NH2 adsorbed on Si-terminated PtSi(011) (axes b < a < c) / rev-vdW-DF2 / shortest adsorbate-to-substrate N–Si bond distance: 1.71 Å / d_N–H of the adsorbed species: 1.02 Å